Calculated properties

Within rSCAN, orthorhombic Ag2GeS3 (Cmc2_1) (remark: doubtful: it includes the strain energy of another functional's geometry) is found to have a ΔE_f of -0.31 eV per atom. Experimentally, Ag2GeS3 (Cmc21) has a formation enthalpy of -198 kJ/mol, or -0.342 eV/atom (298 K, EMF).

Neutral S_Cd in α-CdSO4 (Pmn2_1) (cell size N_atoms = 24) was studied in PBEsol, where its total spin moment m_s of the cell equals 2 Bohr magnetons.

A sheet of CoSBr (Pmmn) (1 layer) was studied in WC+SOC (remark: doubtful: differences from other cells or methods may come from unequal k-meshes, smearings or other settings), where its electronic DOS in a window of about ±0.2 eV centered on the Fermi energy equals 0.331 states/eV per atom.

The (010) surface of GaAl2PAs2 (Imm2) (18.0 Å film) was studied in PET-OMat-S (machine-learned potential), where its surface formation energy equals 0.73 J/m².